According to ωB97M-V/SMD//B3LYP-D4, Si–Si bond cleavage in the silicon cluster model SiH3-SiH3 by H2F3⁻ in aqueous solution (1 M etchant, 3 more waters treated explicitly, associative channel) (remark: this method missed its lab check; the change with temperature is unreliable) has a Gibbs free energy of activation ΔG‡ at 80 °C for the greatest climb from the reactants or any previously reached minimum of 98.6 kJ mol⁻¹ and a log₁₀(k_TST/s⁻¹) per bond (80 °C, [etchant] = 1 M) of -1.7.
At the ωB97M-V/SMD//B3LYP-D4 level, the aqueous cleavage of the Si-O bond of SiF-O at a corner of the cube Si8O12, whose other corners bear H (a cluster model of SiO2) by H3PO4 (1 M etchant, 3 more waters treated explicitly, associative channel) (remark: this method missed its lab check; the change with temperature is unreliable) shows a Gibbs free energy of activation ΔG‡ at 80 °C for the greatest climb from the reactants or any previously reached minimum of 90.3 kJ mol⁻¹, a log₁₀(k_TST/s⁻¹) per bond (80 °C, [etchant] = 1 M) of -0.5, a Gibbs free energy of activation ΔG‡ at 160 °C for the greatest climb from the reactants or any previously reached minimum of 108.6 kJ mol⁻¹ and a log₁₀(k_TST/s⁻¹) per bond (160 °C, [etchant] = 1 M) of -0.1.
According to ωB97M-V/SMD//B3LYP-D4, the aqueous cleavage of the Ga-O bond of Ga(OH)2(H2O)-OSn(OH)3 (a cluster model of an oxide of In, Ga, Zn or Sn, such as IGZO or ITO) by water (hydrolysis in pure water, 3 additional explicit water molecules) (remark: this method missed its lab check; the change with temperature is unreliable; the metal has fewer neighbors than in many solids, so may react far more easily than its film; the metal may hold too few waters; ωB97M-V's barriers on metals are below measured ones; forms with a further bridge, which can be much lower, were left out) has a Gibbs free energy of activation ΔG‡ at 80 °C for the greatest climb from the reactants or any previously reached minimum of 29.2 kJ mol⁻¹, a log10 of the per-bond transition state theory rate in s⁻¹ at 80 °C in pure H2O of 8.5, a Gibbs free energy of activation ΔG‡ at 160 °C for the greatest climb from the reactants or any previously reached minimum of 30.1 kJ mol⁻¹ and a log10 of the per-bond transition state theory rate in s⁻¹ at 160 °C in pure H2O of 9.3.
According to ωB97M-V/SMD//B3LYP-D4, aqueous Si–C hydrolysis by H2O in SiC or SiCO modeled as a Si(OH)3-CH2SiH3 cluster (associative mechanism, in pure water, 3 extra water molecules treated explicitly) (remark: this method missed its lab check; the change with temperature is unreliable) has a Gibbs free energy of activation ΔG‡ at 80 °C for the greatest climb from the reactants or any previously reached minimum of 193.3 kJ mol⁻¹, a log10 of the per-bond transition state theory rate in s⁻¹ at 80 °C in pure H2O of -15.7, a Gibbs free energy of activation ΔG‡ at 160 °C for the greatest climb from the reactants or any previously reached minimum of 208.1 kJ mol⁻¹ and a log10 of the per-bond transition state theory rate in s⁻¹ at 160 °C in pure H2O of -12.1.